[r2SCAN+rVV10//rev-vdW-DF2] COH adsorbed on Ru(0001) precovered with 9.8 O per nm², 1.02 nm² cell (remark: the same calculation in rev-vdW-DF2 missed its lab check on clean surfaces): formation energy relative to CH4(g), H2O(g) and H2(g) = 1.39 eV, ΔE_ads relative to the clean surface (positive = weaker adsorption) = 0.44 eV
[r2SCAN+rVV10] fluorosilicate glass (SiOF) with 7 atomic percent fluorine (model composition Si36F8O68), one Ne atom (remark: not checked against measurements; the glass is a bond-switching model): dissolution energy at the most favourable site (referenced to the free gas, negative for binding, 5-cell median) = -0.15 eV, ΔE_sol with ZPE (most stable site, relative to the free gas, < 0 if bound, median of 5 cells) = -0.14 eV
[ωB97M-V//ωB97X-D3(BJ)] gaseous Ag(PF3), name: (trifluorophosphine)silver: Ag 5s AO contribution to the excess-electron MO (optimized anion) = 80 %, P 3p AO contribution to the excess-electron MO (optimized anion) = 10 %, rms radius of the added electron's orbital at the anion equilibrium geometry = 2.3 Å
[transition-state theory on ωB97M-V//r2SCAN+rVV10] amorphous Si3N4 with 4.3 NH2 and 4.3 NH per nm², reaction Mo(CO)6 → MoC6O6(NH2)* (in which the surface's Si-N bond parts, with what it took from the surface in brackets) at a full inhibitor layer of hexafluoroacetylacetone (enol) (bound by Hhfac + NH2* → C5HO2F6* + NH3; 1.7 per nm²), less one molecule per cell,, 1.16 nm² cell, gas at 10 Pa (remark: not checked against measurements; its edge-sharing tetrahedra may be unusually reactive; one patch of a glass that a learned potential made; the slab has a lower form; with estimated vibrations): log10 of the surface reaction rate constant relative to the adsorbed state, k in s⁻¹, T = 250 °C = -5.7
[PBEsol on rescaled r2SCAN geometries] wolfram (W) [Im-3m], free-standing (111) slab, 3.02 nm thick,, 33 ML, T = 300 K, I ∥ [1-21] (remark: not checked against measurements): ballistic conductance per unit width G/W = 17.1 G₀/nm, ballistic conductance per unit area = 0.440 ×10¹⁵ S/m², area-normalized ballistic conductance relative to bulk = 0.466, conductivity relative to bulk at the same constant relaxation time = 0.249
[harmonic transition-state theory on RPBE//rev-vdW-DF2] the reaction CH3F* → CH3* + F* on Si-terminated hexagonal MoSi2(10-11): log10 of the forward rate coefficient in s⁻¹ at 200 °C = 3.4, log10 of the forward rate coefficient in s⁻¹ at 300 °C = 4.9, log10 of the forward rate coefficient in s⁻¹ at 400 °C = 6.0, base-10 logarithm of the per-site reverse rate constant in s⁻¹ at 300 °C and unit coverages = -10.8, log10 of the reactive sticking probability at 300 °C = -10.1
[HSE06+rVV10 on r2SCAN+rVV10 geometries] Al on free-standing 1L h-BN with a single-ring hexavacancy (remark: the same calculation in r2SCAN+rVV10 missed its lab check): E_bind at the most favourable binding site, free-atom reference, positive when bound = 5.52 eV, relative energy of the deepest site (zero: adatom on pristine sheet) = -5.20 eV
[B2GP-PLYP-D3(BJ)//ωB97X-D3(BJ)] gas-phase ion-pair formation e⁻ + SiH3(NHtBu) → SiH3⁻ + NHtBu⁺ (rearranged) + e⁻ (remark: not checked against measurements): thermochemical threshold at 0 K = 7.76 eV
[ωB97M-V//ωB97X-D3(BJ)] I atom loss from gaseous MoI5 to form MoI4 (remark: not checked against measurements): bond cleavage energy at 0 K = 0.37 eV
[LAK on r2SCAN geometries] a-InGaZnO4 obtained at a quenching rate of 270 K ps⁻¹, Ga atom (bonded to 4 O; 2.73 Å from the defect) at interstitial H (charge -1; as H on metal; nearest metals Zn at 1.7 Å, In at 2.0 Å, Zn at 2.1 Å, Ga at 2.7 Å and Ga at 3.4 Å) (remark: such values missed their lab check; a learned potential made the glass; usually not the lowest form at this charge): nuclear quadrupole coupling constant C_Q of ⁷¹Ga = -20.4 MHz
[HSE06 on r2SCAN geometries] a-In-Zn-O (cation ratio In:Zn = 5:1), Zn atom (neighbours O at 1.88, 1.98, 1.98 and 2.05 Å; H at 1.75 Å; nearest metal In at 2.91 Å; 1.75 Å from the defect) at interstitial H (charge 0; as H on metal; nearest metals Zn at 1.7 Å, In at 2.1 Å, In at 3.0 Å, In at 3.1 Å and In at 3.2 Å) (remark: a learned potential made the glass; the structure isn't a minimum in HSE06; the isotropic part lacks core polarization; this form is never the stable one in HSE06): A_iso(⁶⁷Zn) = -77.4 MHz, smallest-magnitude ⁶⁷Zn A-tensor principal component = -65.4 MHz, ⁶⁷Zn hyperfine coupling Ayy (intermediate-magnitude principal value) = -70.9 MHz, largest-magnitude principal value of the ⁶⁷Zn hyperfine tensor = -95.9 MHz
[LAK with a full core hole on r2SCAN geometries] amorphous indium gallium zinc oxide with an atomic ratio of In:Ga:Zn = 2:1:1, O atom (neighbours Zn at 1.94 Å (which has 4 O), In at 2.05 Å (6 O), In at 2.11 Å (6 O)), defect-free, melt-quenched sample 4, broadened by 1 eV, energy scale aligned to the experimental peak of ZnO (remark: not checked against measurements; a learned potential made the glass): O K-edge XANES peak height (absolute cross section, peak 1 of 3) = 0.88 Mb, O K-edge absorption cross section at the 2nd of 3 peaks = 0.56 Mb, O K-edge XANES peak cross-section (peak 3 of 3) = 0.63 Mb
[r2SCAN-D4//ωB97X-D3(BJ)] Br⁻ + SbClBr⁺ ion-pair channel of gas-phase SbClBr2 under electron impact (remark: not checked against measurements): thermochemical threshold at 0 K = 7.71 eV
[RPBE on rescaled r2SCAN geometries] titanium monoaluminide (TiAl) [P4/mmm], suspended 0.95 nm diameter [001]-oriented nanowire, indices of the four-atom cell, 18 atoms per repeat, as Al9Ti9 (remark: another spin state competes): maximum atomic magnetic moment = 1.11 μ_B, lowest site magnetic moment (largest moment taken as positive) = -0.02 μ_B, net magnetic moment per 18-atom cell (sum of atomic moments) = 4.73 μ_B
[RPBE//rev-vdW-DF2] N(CH3)2 adsorbed on Ni/Si-terminated NiSi(111) (remark: the same calculation in rev-vdW-DF2 missed its lab check): formation energy relative to CH4(g), NH3(g) and H2(g) = 1.65 eV
[r2SCAN on r2SCAN+rVV10 geometries] α-cristobalite SiO2(101) with 4.9 single silanols per nm², C atom (in a molecule with no bond to the surface; bonded to O and 2 C; one of 2 alike) of intact adsorbed hexafluoroacetylacetone (enol), coverage 0.61 per nm² (remark: less sure, as electrons probably drifted into a level that the hole pulls down): Q_Bader of C (final state, incl. core-hole charge) = -0.43 e, increase in the adsorbate's Bader electron population with the core hole (an overestimate of the charge transfer) = 0.11
[PBEsol ΔSCF on r2SCAN geometries] monoclinic hafnium(IV) oxide [P21/c], Hf-site As (As_Hf), charge -1, atom: As with 3 O at 1.83 to 1.87 Å, part of the defect (remark: such values missed their lab check): As 3d BE shift referenced to the arsenic-on-hafnium defect with charge +1 = -1.67 eV
[HSE06 ΔSCF on r2SCAN geometries] monoclinic ZrO2 [P21/c], Si on Zr's site next to interstitial O, charge -2, on the O site with 3 Zr at 2.05 to 2.16 Å, atom: Si with 4 O at 1.63 to 1.68 Å, part of the defect (remark: such values missed their lab check; the frozen core may make Si's shifts 10 to 20% too large): Si 2p BE shift referenced to the silicon-on-zirconium defect with charge 0 = -0.53 eV
[r2SCAN+rVV10] a free-standing (010) film of 6 cation layers cut from antipolar orthorhombic (Pbca) Hf0.5Zr0.5O2, indexed on a 10.0 × 5.2 × 5.1 Å cell, Hf and Zr in alternate planes, at -1.5% biaxial strain, bare (remark: not checked against measurements): cation layer 1 effective coordination number (layers numbered from the higher-vacuum-level side) = 5.1, cation layer 2 effective coordination number (layers numbered from the higher-vacuum-level side) = 6.8, cation layer 3 effective coordination number (layers numbered from the higher-vacuum-level side) = 6.8, cation layer 4 effective coordination number (layers numbered from the higher-vacuum-level side) = 6.8, cation layer 5 effective coordination number (layers numbered from the higher-vacuum-level side) = 6.8, cation layer 6 effective coordination number (layers numbered from the higher-vacuum-level side) = 5.1
[LC-ωPBE-D3(BJ)/SMD//B3LYP-D4] aqueous cleavage of the Si-O bond of SiF2-O in the ring SiF2O(SiH2O)4 (a cluster model of SiO2) by water, microsolvated by 3 additional waters, in pure water, associative channel (remark: this method missed its lab check; in ωB97M-V/SMD it lies below a neighboring minimum, so is no barrier from that side): Gibbs free energy of the second transition state (H transfer) relative to the separated reactants at 25 °C = 14.9 kJ mol⁻¹, G_rel of the 3rd TS (H transfer, T = 25 °C, zero at separated reactants) = 32.5 kJ mol⁻¹, G_rel of the 4th TS (Si–O bond-breaking step, 25 °C, separated reactants as reference) = 40.7 kJ mol⁻¹
[r2SCAN+rVV10//rev-vdW-DF2] ring-opening reaction of cyclo[C(CH2CH3)(O)CHCHCHCH]* to adsorbed CH3CH2C(O)CHCHCHCH over Mo(110) (remark: the same calculation in rev-vdW-DF2 missed its lab check): forward barrier Ea,fwd, referenced to the adsorbed reactant = 0.58 eV
[ωB97M-V//ωB97X-D3(BJ)] metathesis reaction AlF3 + Al(C2H5)3 → Al(C2H5)F2 + Al(C2H5)2F in the gas phase (remark: not checked against measurements): molar reaction enthalpy ΔrH at T = 298 K = -38.2 kJ mol⁻¹, Gibbs free energy change for the reaction at 100 °C and 1 bar = -47.8 kJ mol⁻¹, Gibbs free energy change for the reaction at 200 °C and 1 bar = -50.4 kJ mol⁻¹, Gibbs free energy change for the reaction at 300 °C and 1 bar = -53.0 kJ mol⁻¹, Gibbs free energy change for the reaction at 400 °C and 1 bar = -55.6 kJ mol⁻¹
[DFT (PBEsol)] TiO2 (rutile), (100) film strained 50% of the way to the lattice of IrO2, space group Pnn2, the ideal rutile cell's axes (remark: not checked against measurements; functionals give different space groups; undoped rutile TiO2 comes out much too soft): mean polar displacement Δ_Ti along a = 0.000 Å, b component of the average Ti polar displacement = 0.000 Å, mean polar off-centring of titanium along the c axis = 0.147 Å
[scalar-relativistic LDA] free pair of neutral arsenic and thallium atoms, lowest potential curve found, separated-atom asymptote set to zero (remark: not checked against measurements; lacks spin-orbit coupling, which matters here): pair potential V(r) at r = 1.1 Å = 136.0 eV, pair potential V(r) at r = 1.2 Å = 85.17 eV, pair potential V(r) at r = 1.3 Å = 53.59 eV, pair potential V(r) at r = 1.4 Å = 33.59 eV, pair potential V(r) at r = 1.5 Å = 20.72 eV, pair potential V(r) at r = 1.6 Å = 12.37 eV